Simulation summary

With DFT-r2SCAN, we obtain for Co on Ga's site in β-Ga2O3 (space group C2/m) (on the Ga site with 6 O neighbours at a mean 2.00 Å, net spin 1 μB at charge +1 and 0 μB at charge 0) (remark: the spin is unsure; a lower electronic state was found; such values missed their lab check) an emission width at 0 K (electron capture at charge +1) of 0.48 eV.
Calculations on a titanium substitutional in diamond (C) (spin-polarized, total moment 0 μB at charge state 0 and 1 μB at charge state -1) with DFT-HSE06 (remark: such values missed their lab check) yield an emission width at 0 K (electron capture at charge 0) of 0.19 eV.
Calculations on a pair made of titanium substituting for hafnium and an oxygen monovacancy in monoclinic HfO2 (O site with 3 Hf ligands, mean bond length 2.08 Å, net spin moment 1 μB when the charge is +1 and 2 μB when it is 0) with HISS (remark: the host also self-traps holes; such values missed their lab check) yield an emission width at 0 K (hole capture at charge 0) of 0.52 eV.
Calculations on Ga on Si's site next to interstitial Fe in diamond cubic Si (space group Fd-3m) (net spin 4 μB at charge +1 and 3 μB at charge 0) with DFT-r2SCAN (remark: such values missed their lab check) yield an emission width at 0 K (electron capture at charge +1) of 0.09 eV.
Calculations on a pair made of a carbon-on-silicon antisite defect and chlorine substituting for carbon in 4H-CSi (hexagonal (h) C site and quasicubic (k) Si site, spin moment 1 μB (q = +2) and 0 μB (q = +1), metastable at q = +2) with DD-r2SCAN (remark: such values missed their lab check) yield an emission width at 0 K (electron capture at charge +2) of 0.35 eV and an emission width at 0 K (hole capture at charge +1) of 0.60 eV.